Task: estimate the r²SCAN on r²SCAN+rVV10 geometries result for a surface F atom (bonded to Si, and to Al of the adsorbate; 0.1 Å below the adsorbate-free surface's top heavy atom) beside reacted AlMe2(OiPr) (split into C4H10AlFO (with F from the slab, on F) and CH3 (on Si)) on β-Si3N4(0001) with 6.0 F and 6.0 NH per nm² (adsorption density 0.67 nm⁻²) (remark: other products may be lower).
Answer: Bader atomic charge q(F) in the electronic ground state -0.90 e and net Bader charge of the core-ionized fluorine atom, core-hole charge included -0.10 e

Task: estimate the RPBE//r²SCAN+rVV10 result for the reaction Mo(CO)6 → Mo(CO)5* + CO (neutral ligand's displacement) on hydroxylated m-HfO2(-111) with 2.3 terminal and 2.3 bridging OH groups per nm² (A = 1.31 nm² per surface cell) (remark: not checked against measurements).
Answer: reaction energy from separated reactants to separated products 1.57 eV, energy change from separated reactants to products still adsorbed on the surface 1.78 eV and ΔE_des of the gaseous product -0.21 eV

Task: estimate the PBE0-D3(BJ)//ωB97X-D3(BJ) result for the gas-phase dissociation ZnH(OEt) → ZnH + OEt (remark: not checked against measurements; a structure keeps a stray imaginary mode).
Answer: bond dissociation energy at 0 K 3.47 eV

Task: estimate the LDA on r²SCAN+rVV10 geometries result for a free-standing (111) film of 5 cation layers cut from polar orthorhombic (Pca21) ZrO2 (polar axis c, with 1 × (3 O replaced by 2 N) on each face per 46 Å² cell) (remark: not checked against measurements; includes the effect of the field from its faces' net charge; it may have no barrier to the lower form; only metastable).
Answer: excess energy normalised to surface area, averaged over both sides, taking the crystal and free NH3 and H2O at 0 K as zero 3.332 J m-2, energy measured from bulk monoclinic (P21/c) and reservoirs of free NH3 and H2O at 0 K 991.8 meV per cation and reaction energy ΔE of the bare slab with NH3, giving off H2O, per 3 O removed and 2 N incorporated (ΔE < 0 favourable) 5.136 eV